Computed values

one Kr atom on free-standing pristine hexagonal bilayer SiO2, in its well within the opening by r2SCAN+rVV10 => calculated Γ–Γ electronic gap with 84 membrane atoms per supercell 6.19 eV
one H2O molecule on free-standing monolayer h-BN with a ten-atom hole (two fused rings) whose 8 rim atoms each carry one H, the relaxed defect's two sides differ, and one is called the upper, dissociated by HSE06-D3(BJ) on r2SCAN+rVV10 geometries (remark: bonds of the sheet break open; the molecule pulls one of the sheet's atoms from its place; H2 comes free of the sheet; one such state, which may not be the lowest) => calculated Γ–Γ electronic gap with 94 membrane atoms per supercell 5.69 eV
one N2 molecule on free-standing monolayer 1H-MoS2 with one Mo vacancy, in the physisorbed state by HSE06-D3(BJ) on r2SCAN+rVV10 geometries => calculated Γ–Γ electronic gap with 80 membrane atoms per supercell 0.90 eV